Computed values

4H-SiC (space group P63mc, hexagonal), boron substituting for carbon adjacent to an oxygen interstitial defect (B_C–O_i), 4H host, defect of charge -1 at the C site having 4 Si atoms 1.89 Å away | r2SCAN (remark: such values missed their lab check) | initial-state contribution to the C 1s XPS binding-energy shift from the pristine crystal, averaged over 2 atoms 2.8 Å from the defect centre -0.51 eV | initial-state C 1s core-level binding energy shift relative to the pristine crystal for an atom 3.0 Å from the defect center -0.90 eV | C 1s binding energy shift from the defect-free crystal in the initial-state approximation, for one atom 3.1 Å from the defect centre (lower value of 2 site types at this distance) -0.36 eV | C 1s BE(defective) − BE(pristine), initial state only, 2-atom mean for the higher-valued of 2 kinds of site at 3.1 Å from the defect centre -0.27 eV | initial-state contribution to the C 1s XPS binding-energy shift from the pristine crystal, averaged over 2 atoms 3.4 Å from the defect centre -0.69 eV | initial-state C 1s core-level binding energy shift relative to the pristine crystal for an atom 3.5 Å from the defect center -0.41 eV